{"formula": "trigonal HfSe10Sn4", "sg": "P-3m1", "case": "(0001) in-plane biaxial strain of -0.75%", "xc": "SevenNet-l3i5+D3(BJ) (machine-learned potential)", "strain-induced change in total energy [meV/atom]": 0.971, "avg. in-plane stress (+ = tension) [GPa]": -0.818}
{"formula": "orthorhombic Co5Cu", "sg": "Cmmm", "case": "(100) in-plane biaxial strain of +2.25%, no out-of-plane cell relaxation", "xc": "DFT-HSE06", "remark": "doubtful: the cells may be in different spin or electronic states, so their differences needn't come from the stated change", "N(E) within ~0.2 eV of EF [states/eV per atom]": 0.311, "spin polarization around the Fermi energy [%]": -36.82, "maximum site-projected spin moment [Bohr magnetons]": 2.141}
{"formula": "monoclinic Br4LiY", "sg": "P2/m", "case": "[010] axis strained uniaxially by -1%", "xc": "r²SCAN+D3(BJ)", "mean atomic volume [Å^3/atom]": 29.0}
{"formula": "Ba2Ca2Zn2AsPBi2", "sg": "Cm", "xc": "DFT-PBEsol", "ΔHf [eV atom⁻¹]": -0.86}
{"formula": "triclinic C10H6Br6N2O2", "sg": "P-1", "xc": "SevenNet-0+D3(BJ) (machine-learned potential)", "remark": "doubtful: it relaxed to a cell whose proportions differ from the given one's by over 8%", "incompressibility [GPa]": 10}
{"formula": "tetragonal Cl4Xe", "sg": "I4/m", "case": "at p = 4 GPa", "xc": "r²SCAN+D3(BJ)-ATM", "CBM effective mass [m_e]": 0.59}
{"formula": "211 MAX phase AlCNb2", "case": "+3.6% shear, axes [1-100] and [11-20]", "xc": "WC", "N(E) within ~0.2 eV of EF [states/eV per atom]": 0.400}
{"formula": "rhombohedral Ge2Mg", "sg": "R-3m", "xc": "DFT-r2SCAN", "incompressibility [GPa]": 60}